Relaxed structures from a DFT study of the reaction Si3H8* → SiH3SiH2SiH2* + H* on Si-terminated tetragonal MoSi2(112) precovered with 4.0 N(CH3)2 per nm²

They can include metastable forms and reference structures, such as a clean host or a free molecule. Learned potentials proposed many of the starting structures, and made any amorphous part.

A slab (C10H30Mo24N5Si60), relaxed in rev-vdW-DF2 with the first 48 atoms held:
129
Lattice="12.8556 0 0 -3.222 9.6417 0 0 0 30" pbc="T T F"
Si 3.178 3.18 6
Si 9.606 3.18 6
Si -0.039 6.394 6
Si 6.389 6.394 6
Si 3.172 9.608 6
Si 9.6 9.608 6
Si 5.609 2.397 6.673
Si 12.036 2.397 6.673
Si 2.392 5.611 6.673
Si 8.82 5.611 6.673
Si -0.825 8.825 6.673
Si 5.603 8.825 6.673
Mo 1.581 1.583 7.321
Mo 8.009 1.583 7.321
Mo 4.793 4.797 7.321
Mo 11.22 4.797 7.321
Mo 1.576 8.011 7.321
Mo 8.004 8.011 7.321
Si 3.982 0.769 7.968
Si 10.41 0.769 7.968
Si 0.765 3.983 7.968
Si 7.193 3.983 7.968
Si 3.977 7.197 7.968
Si 10.404 7.197 7.968
Si 3.196 3.199 8.641
Si 9.624 3.199 8.641
Si -0.02 6.413 8.641
Si 6.407 6.413 8.641
Si 3.191 9.627 8.641
Si 9.619 9.627 8.641
Mo 5.597 2.385 9.289
Mo 12.024 2.385 9.289
Mo 2.38 5.599 9.289
Mo 8.808 5.599 9.289
Mo -0.836 8.813 9.289
Mo 5.591 8.813 9.289
Si 1.57 1.571 9.937
Si 7.997 1.571 9.937
Si 4.781 4.785 9.937
Si 11.209 4.785 9.937
Si 1.564 7.999 9.937
Si 7.992 7.999 9.937
Si 4 0.787 10.609
Si 10.428 0.787 10.609
Si 0.784 4.001 10.609
Si 7.212 4.001 10.609
Si 3.995 7.215 10.609
Si 10.423 7.215 10.609
Mo -0.022 6.411 11.244
Mo 6.407 6.417 11.249
Mo 9.61 9.628 11.244
Mo 3.196 3.203 11.259
Mo 9.628 3.192 11.26
Mo 3.189 9.627 11.256
Si 5.611 8.833 11.841
Si 5.615 2.397 11.875
Si 12.049 2.4 11.869
Si 2.396 5.614 11.866
Si 8.834 5.607 11.874
Si -0.814 8.833 11.863
Si 7.992 1.602 12.749
Si 4.78 4.801 12.749
Si 8.008 8.017 12.71
Si 1.556 1.572 12.781
Si 11.207 4.797 12.764
Si 1.558 8.003 12.766
Mo 3.994 0.792 13.13
Mo 0.794 4.019 13.147
Mo 7.216 4.013 13.124
Mo 4.01 7.23 13.147
Mo 10.437 7.234 13.128
Mo 10.446 0.8 13.159
Si 3.125 3.181 13.842
Si -0.095 6.401 13.823
Si 6.368 6.395 13.817
Si 9.571 9.6 13.831
Si 6.319 0.011 13.851
Si 9.566 3.212 13.853
Si 5.527 8.973 14.277
Si -0.844 2.555 14.491
Si 5.464 2.675 14.484
Si 2.304 5.825 14.487
Si 8.71 5.877 14.482
Si -0.847 8.961 14.486
H 7.557 1.891 16.14
N 12.074 2.332 16.225
N 5.606 2.677 16.23
N 8.709 5.815 16.236
N 2.304 5.946 16.227
N -0.823 8.904 16.222
H 4.131 0.447 16.342
H 1.251 2.883 16.307
H 10.7 5.12 16.301
H 4.197 6.859 16.288
H 10.107 1.606 16.44
H -2.579 7.748 16.409
H 0.398 5.083 16.496
H 3.739 3.58 16.603
H 6.764 6.559 16.557
C 11.083 1.546 16.94
C 6.752 2.059 16.872
C 0.518 2.3 16.883
C 9.771 5.067 16.889
H 11.366 0.472 16.99
H 0.899 1.264 16.957
H 9.509 3.994 17.005
C 7.486 5.868 17.018
C 3.346 6.653 16.952
C -1.785 8.182 17.032
C 0.234 9.519 16.999
H 6.999 4.879 17.114
C 1.182 5.59 17.076
C 4.606 3.179 17.151
H 6.488 1.08 17.326
H 2.978 7.619 17.352
H 0.742 6.493 17.543
H 0.831 8.759 17.541
H -1.298 7.363 17.594
H 7.154 2.704 17.677
H 3.033 0.564 17.758
H 4.249 2.391 17.842
H 5.018 3.999 17.772
H 3.703 6.049 17.808
H -2.256 8.856 17.776
H 0.448 2.719 17.903
H 1.502 4.918 17.894
H 9.972 5.479 17.895
H 10.976 1.92 17.975
H 7.709 6.246 18.033
